First-principles data

crystal, space group, theory, Au-site bond distance averaged over the first neighbor shell [Å]
CsRbAu6Se4, Cm, r2SCAN, 3.073